DFT results

| Formula | Symmetry | System | Functional | Remark | Formation energy [eV] |
|---|---|---|---|---|---|
| trigonal InGaAsSb | No. 156 | neutral Ga-on-Sb antisite, pure-element reservoirs, 36-atom supercell | PET-OMat-S (machine-learned potential) | - | 1.2 |
| VOCl | - | neutral vanadium vacancy in a sheet, pure-element reservoirs, 24-atom supercell | DFT (LDA) | doubtful: it includes the strain energy of another functional's geometry | 1.8 |
| cubic cobalt nickel silicide Co3NiSi8 | No. 221 | neutral Co vacancy, pure-element reservoirs, 24-atom supercell | SCAN | doubtful: it includes the strain energy of another functional's geometry | 2.9 |
| rhombohedral Mg | No. 166 | neutral vacancy (site 1 of 2), pure-element reservoirs, 27-atom supercell | EAM (force field) | - | 0.9 |
| trigonal Hf3S2Se3Te | No. 156 | neutral Te vacancy, pure-element reservoirs, 36-atom supercell | PBE+D3(BJ) | - | 3.0 |
| monoclinic yttrium niobium oxide YNbO4 | No. 13 | neutral interstitial Li atom, pure-element reservoirs, 24-atom supercell | DFT-PBEsol | - | 0.5 |
| trigonal W4S5Se3 | No. 156 | neutral S vacancy (site 1 of 5), pure-element reservoirs, 36-atom supercell | vdW-DF-cx | doubtful: it includes the strain energy of another functional's geometry | 3.6 |
| orthorhombic titanium oxide TiO2 | No. 62 | neutral interstitial Li atom, 24-atom supercell, O-rich conditions | DFT-PBE | - | -1.1 |
| zinc-blende CdO | - | neutral interstitial Li atom, 32-atom supercell, O-rich conditions | DFT-PBEsol | doubtful | -2.1 |
| monoclinic SiGe | No. 8 | neutral Ge vacancy (site 5 of 6), 36-atom supercell, Si-rich conditions | optB86b-vdW | doubtful: it includes the strain energy of another functional's geometry | 3.2 |
| TaWMo2Si8 | Pmmm | neutral Ta-on-Si antisite (next to 4 Mo, 5 Si and 1 Ta), 24-atom cell, from the pure elements | DFT-PBEsol | - | 2.6 |
| trigonal Pb2CdS2Se | No. 164 | neutral S vacancy, pure-element reservoirs, 24-atom supercell | AM05 | doubtful: it includes the strain energy of another functional's geometry | 2.3 |
| B2 ScAg | - | neutral Sc vacancy, 32-atom supercell, Sc-rich conditions | DFT-PBE | doubtful: it includes the strain energy of another functional's geometry | 1.8 |
| cubic nickel silicide Ni3Si | No. 221 | neutral interstitial H atom, 32-atom supercell, Si-rich conditions | DFT (LDA) | doubtful: it includes the strain energy of another functional's geometry | -0.7 |
| rhombohedral magnesium indium aluminum oxide MgInAlO4 | No. 160 | neutral Mg-on-Al antisite, pure-element reservoirs, 28-atom supercell | DFT-r2SCAN | doubtful: it includes the strain energy of another functional's geometry | 3.3 |
| RbBe2BO3F2 | R32 | neutral Be vacancy, 36-atom cell, from the pure elements | PET-OMat-S+D3(BJ) (machine-learned potential) | - | 9.9 |
| cubic SiSn | No. 216 | neutral Sn vacancy, 32-atom supercell, Sn-rich conditions | DFT-PBEsol | - | 3.5 |
| Ba3ZrSn2O9 | P-3m1 | neutral Sn vacancy, 45-atom cell, from the pure elements | PET-OMat-S+D3(BJ) (machine-learned potential) | - | 10.9 |
| tetragonal Sr2SeS | No. 129 | neutral Se vacancy (site 2 of 2), pure-element reservoirs, 32-atom supercell | DFT-PBE | - | 4.5 |
| HfTiRuN3 | P3m1 | neutral Ti vacancy, 24-atom cell, from the pure elements | PET-OMAD-S (machine-learned potential) | - | 2.6 |
| HfZrSi2O8 | I-4m2 | neutral Si vacancy (site 2 of 2), 36-atom cell, from the pure elements | r2SCAN+rVV10 | doubtful: it includes the strain energy of another functional's geometry | 16.0 |
| PtCuAl4 | I422 | neutral Cu-on-Al antisite, 24-atom cell, from the pure elements | DFT-r2SCAN | - | 0.7 |
| CdZn4O5 | Cm | neutral O vacancy (site 3 of 5), 30-atom cell, from the pure elements | DFT-PBE | - | 2.6 |
| trigonal Mo2SSe3 | No. 156 | neutral S-on-Mo antisite (next to 3 S and 3 Se), pure-element reservoirs, 24-atom supercell | PBE+D3(BJ) | - | 5.6 |